Calculated properties

We ran scalar-relativistic r2SCAN on an isolated Ca⁰–W⁰ atom pair (lowest state identified, negative values mean the tungsten end is negative) and found that its dipole moment (1.3 Å apart) is -0.27 D, its dipole moment (1.4 Å apart) is -1.05 D, its dipole moment (1.5 Å apart) is -1.75 D, its dipole moment (1.6 Å apart) is -2.46 D, its dipole moment (1.8 Å apart) is -3.92 D and its dipole moment (2 Å apart) is -5.00 D.
We ran ωB97M-V without VV10//ωB97X-D3(BJ) on gaseous InMe(NEt2) (name: (diethylamido)(methyl)indium) and found that its dipole moment is 0.19 D.
We ran ωB97M-V without VV10//ωB97X-D3(BJ) on gaseous ZnMe(SiMe3) (name: methyl(trimethylsilyl)zinc) and found that its dipole moment is 0.40 D.
When gaseous AlH2(iPr-amd) (iPr-amd: N,N'-diisopropylacetamidinate) is calculated with ωB97X-D3(BJ), the dipole moment is 4.57 D.
When gaseous Co(CO)3 is calculated with ωB97X-D3(BJ), the dipole moment is 0.00 D.
When gaseous MnO2Cl (name: chlorodioxomanganese) is calculated with ωB97M-V without VV10//ωB97X-D3(BJ) (remark: a ground state's spin is unsure), the dipole moment is 0.06 D.
We ran ωB97X-D3(BJ) on gaseous W(OSi(NH2)3)Cl4 and found that its dipole moment is 5.22 D.
We ran scalar-relativistic r2SCAN on an isolated Ar⁰–Se⁰ atom pair (lowest state identified, negative values mean the selenium end is negative) and found that its dipole moment (0.5 Å apart) is -0.24 D, its dipole moment (0.6 Å apart) is -0.69 D, its dipole moment (0.7 Å apart) is -0.61 D, its dipole moment (0.8 Å apart) is -2.29 D, its dipole moment (0.9 Å apart) is -2.38 D and its dipole moment (1 Å apart) is -2.58 D.
When gaseous HfF(OMe)3 is calculated with PBE0-D3(BJ), the dipole moment is 2.79 D, the HOMO energy is -7.86 eV, the calculated HOMO-LUMO gap is 7.48 eV, the zero-point energy is 331.1 kJ/mol, the standard entropy at 298 K is 489 J/(mol K) and the harmonic wavenumber of the strongest infrared band is 1225 cm-1.
We ran ωB97X-D3(BJ) on gaseous MoO2BrI and found that its dipole moment is 1.55 D.
We ran ωB97M-V without VV10//ωB97X-D3(BJ) on gaseous SiHF3 (name: trifluorosilane) and found that its dipole moment is 1.35 D and its mean static electronic polarizability is 3.63 Å³.
We ran PBE0-D3(BJ) on gaseous MoEt5 and found that its dipole moment is 1.45 D, its HOMO energy is -5.39 eV, its calculated HOMO-LUMO gap is 4.21 eV, its zero-point energy is 851.6 kJ/mol, its standard entropy at 298 K is 561 J/(mol K) and its harmonic wavenumber of the strongest infrared band is 3027 cm-1.
We ran ωB97X-D3(BJ) on gaseous PtH(CH2CHCH2)2I (remark: a species has a lower, rearranged form) and found that its dipole moment is 5.97 D.
We ran scalar-relativistic r2SCAN on an isolated Be⁰–Ar⁰ atom pair (lowest state identified, negative values mean the argon end is negative) and found that its dipole moment (3.5 Å apart) is 0.25 D.
We ran rev-vdW-DF2 on gaseous Ga(C6H14NS)2Cl (C6H14NS has SMILES CN(C)CC(C)(C)[S-]) (from the crystal with space group P212121, 4 formula units per primitive cell, hypothetical packing copied from the In analogue) and found that its dipole moment is 1.25 D, its mean Ga-Cl bond length is 2.246 Å, its mean Ga-S bond length is 2.263 Å and its mean Ga-N bond length is 2.411 Å.
When gaseous PO2Cl (name: chlorodioxophosphorus) is calculated with ωB97M-V without VV10//ωB97X-D3(BJ), the dipole moment is 2.26 D.
When gaseous [AgMe]2 is calculated with PBE0-D3(BJ), the dipole moment is 4.93 D, the HOMO energy is -5.71 eV, the calculated HOMO-LUMO gap is 3.19 eV, the zero-point energy is 183.8 kJ/mol, the standard entropy at 298 K is 394 J/(mol K) and the harmonic wavenumber of the strongest infrared band is 656 cm-1.
We ran scalar-relativistic r2SCAN on an isolated N⁰–As⁰ atom pair (lowest state identified, negative values mean the arsenic end is negative) and found that its dipole moment (0.9 Å apart) is 1.10 D, its dipole moment (1 Å apart) is 1.85 D, its dipole moment (1.1 Å apart) is 2.26 D, its dipole moment (1.2 Å apart) is 2.53 D, its dipole moment (1.3 Å apart) is 2.71 D and its dipole moment (1.4 Å apart) is 2.83 D.
When gaseous Zr(C5Me5)(CH6B)3 (CH6B has SMILES [BH3-]C) (from the crystal with space group P43, 4 formula units per primitive cell) is calculated with rev-vdW-DF2, the dipole moment is 4.39 D, the mean Zr-C bond length is 2.536 Å and the mean Zr-B bond length is 2.366 Å.
We ran ωB97M-V without VV10//ωB97X-D3(BJ) on gaseous La(NH2) (name: amidolanthanum) and found that its dipole moment is 0.08 D.
We ran PBE0-D3(BJ) on gaseous PCl2(NHtBu) and found that its dipole moment is 3.58 D, its HOMO energy is -7.40 eV, its calculated HOMO-LUMO gap is 6.58 eV, its zero-point energy is 374.6 kJ/mol, its standard entropy at 298 K is 428 J/(mol K) and its harmonic wavenumber of the strongest infrared band is 1257 cm-1.
When gaseous RuH2Cl4 is calculated with ωB97X-D3(BJ) (remark: a structure keeps a stray imaginary mode; spin-contaminated; a species has a lower, rearranged form), the dipole moment is 1.70 D.
We ran ωB97M-V without VV10//ωB97X-D3(BJ) on gaseous Zn(dmae) (name: (2-dimethylaminoethoxo)zinc) and found that its dipole moment is 4.71 D.
We ran scalar-relativistic r2SCAN on an isolated pair of neutral Na and As atoms (lowest electronic state found, positive if the As end is positive) and found that its dipole moment (0.2 Å apart) is -0.16 D, its dipole moment (0.25 Å apart) is -5.09 D, its dipole moment (0.3 Å apart) is -3.95 D, its dipole moment (0.35 Å apart) is -2.00 D, its dipole moment (0.4 Å apart) is -0.09 D and its dipole moment (0.45 Å apart) is 0.78 D.
We ran PBE0-D3(BJ) on gaseous V(NiPr2)4 and found that its dipole moment is 0.33 D, its HOMO energy is -5.48 eV, its calculated HOMO-LUMO gap is 4.69 eV, its zero-point energy is 2057.7 kJ/mol, its standard entropy at 298 K is 927 J/(mol K) and its harmonic wavenumber of the strongest infrared band is 3051 cm-1.
When gaseous B(nBu)Cl2 is calculated with PBE0-D3(BJ), the dipole moment is 1.55 D, the HOMO energy is -8.76 eV, the calculated HOMO-LUMO gap is 7.52 eV, the zero-point energy is 338.9 kJ/mol, the standard entropy at 298 K is 398 J/(mol K) and the harmonic wavenumber of the strongest infrared band is 941 cm-1.
We ran PBE0-D3(BJ) on gaseous [InMeCl2]2 and found that its dipole moment is 1.49 D, its HOMO energy is -8.46 eV, its calculated HOMO-LUMO gap is 6.83 eV, its zero-point energy is 201.9 kJ/mol, its standard entropy at 298 K is 541 J/(mol K) and its harmonic wavenumber of the strongest infrared band is 236 cm-1.
We ran PBE0-D3(BJ) on gaseous CH2CCCCH2 and found that its dipole moment is 0.00 D, its HOMO energy is -6.99 eV, its calculated HOMO-LUMO gap is 5.58 eV, its zero-point energy is 170.2 kJ/mol and its standard entropy at 298 K is 290 J/(mol K).
We ran scalar-relativistic r2SCAN on an isolated Al⁰–Rh⁰ atom pair (lowest state identified, negative values mean the rhodium end is negative) and found that its dipole moment (0.2 Å apart) is -1.41 D, its dipole moment (0.25 Å apart) is -2.40 D, its dipole moment (0.3 Å apart) is -3.17 D, its dipole moment (0.35 Å apart) is -3.89 D, its dipole moment (0.4 Å apart) is 0.00 D and its dipole moment (0.45 Å apart) is 0.50 D.
When gaseous MgCp(NMe2) is calculated with PBE0-D3(BJ), the dipole moment is 1.28 D, the HOMO energy is -5.10 eV, the calculated HOMO-LUMO gap is 4.58 eV, the zero-point energy is 431.8 kJ/mol, the standard entropy at 298 K is 400 J/(mol K) and the harmonic wavenumber of the strongest infrared band is 2930 cm-1.
When gaseous WHCp2I is calculated with ωB97X-D3(BJ), the dipole moment is 5.59 D.
We ran ωB97X-D3(BJ) on gaseous RhH2(EtCp)(CO) and found that its dipole moment is 2.53 D.